DFT results

According to HSE06, In2Zn2N2SO (space group No. 6) has a m_e* of 0.13 mₑ.

According to mBJ, Sr2SeI2 (space group No. 166) has a m_e* of 0.88 mₑ.

According to PBEsol, AgYSe2 (space group No. 12) (+3% biaxial strain in the (100) plane, other dimensions held) has a m_e* of 0.18 mₑ.

At the HSE06+D3(BJ) level, C6HF5O (space group No. 9) (-2% uniaxial strain along [100]) (remark: doubtful: the cell isn't fully relaxed) shows a m_e* of 0.64 mₑ.

According to r2SCAN, LaLuCu2O4 (space group P-3m1) has a m_e* of 0.79 mₑ.

At the PBEsol level, Cd6Mg2S5Se3 (space group No. 156) shows a m_e* of 0.12 mₑ.

According to TASK, ZnTe (space group P6422) (-2% biaxial strain in the (10-10) plane) has a m_e* of 0.11 mₑ. In the lab, unstrained ZnTe (phase not stated) shows an electron mass of 0.124 m_e (1.5 K, polaron mass).

According to r²SCAN+D3(BJ), C14H4Br10 (space group No. 2) (at 1 GPa) has a m_e* of 0.65 mₑ.

At the PBEsol level, PbInIO6 (space group No. 149) shows a m_e* of 0.49 mₑ.

According to HISS, ZrHfPb2O6 (space group No. 225) (on the lattice of Pb2HfTiO6) has a m_e* of 0.28 mₑ.

At the mBEEF level, carbon diselenide (CSe2) (space group No. 64) (at 3 GPa) shows a m_e* of 0.75 mₑ.

At the PBEsol level, KAu2P (space group I-42d) (-0.75% biaxial strain in the (001) plane) (remark: doubtful) shows a m_e* of 0.10 mₑ.

At the r²SCAN+D3(BJ) level, C5H10CdN4O4S2 (space group No. 19) (at 4 GPa) shows a m_e* of 3.02 mₑ.

At the GLLB-SC level, ZnNa2Br4 (space group No. 65) (+1% biaxial strain in the (001) plane) shows a m_e* of 0.51 mₑ.

According to EV93, corundum-type indium oxide (-3% uniaxial strain along [1-100]) has a m_e* of 0.19 mₑ. Experimentally, unstrained In2O3 (Ia-3) has an electron mass of 0.3 m_e (density-of-states).

According to vdW-DF2, monoclinic carbon tetrabromide (at 2 GPa) has a m_e* of 2.02 mₑ.

At the r2SCAN level, Nb2O5 (space group Pmma) (-1% biaxial strain in the (001) plane) shows a m_e* of 0.56 mₑ. As measured, Nb2O5 (α) has an electron mass of 4 m_e (oxygen-deficient, n-type, Seebeck effect).

At the PBEsol level, Zn3Mg2S2Te3 (space group No. 160) (-3% uniaxial strain along [1-100]) shows a m_e* of 0.17 mₑ.

According to HSE06, Ba2CaSe3 (space group P-3m1) has a m_e* of 0.40 mₑ.

According to TASK, SnCuCl3 (space group No. 6) has a m_e* of 0.78 mₑ.

According to vdW-DF-cx, AlBiTe (space group Pnma) (remark: doubtful) has a m_e* of 0.14 mₑ.

At the HSE06+D3 level, C9H8BrNO2 (space group No. 2) (at 8 GPa) (remark: doubtful) shows a m_e* of 2.86 mₑ.

At the HSE06+D3 level, O1-NiO2 (space group P-3m1) (+2.25% shear strain between [11-20] and [1-100]) (remark: doubtful) shows a m_e* of 0.85 mₑ.

According to r²SCAN+D4, C8H7BrO2 (space group No. 2) (at 4 GPa) has a m_e* of 5.48 mₑ.

According to r2SCAN, Na3CrF6 (space group P-31c) (remark: doubtful) has a m_e* of 7.61 mₑ.

According to AM05, B5AlN4P2 (space group No. 146) has a m_e* of 0.73 mₑ.

At the PBEsol level, NbLi3S3Se (space group No. 160) shows a m_e* of 1.76 mₑ.

At the r2SCAN level, PtNiO3 (space group No. 148) shows a m_e* of 3.18 mₑ.

At the LDA level, Al2Ga4P3As3 (space group No. 6) (+3.6% uniaxial strain along [100]) (remark: doubtful) shows a m_e* of 0.18 mₑ.

At the HSE06 level, MnCa2SbO6 (space group No. 12) (remark: not the ground state) shows a m_e* of 1.29 mₑ.

According to GLLB-SC, Zn5MgSe6 (space group No. 156) (on the lattice of MgZn5S6) has a m_e* of 0.16 mₑ.

At the PBEsol level, Cu2CaGeS4 (space group No. 121) shows a m_e* of 0.22 mₑ.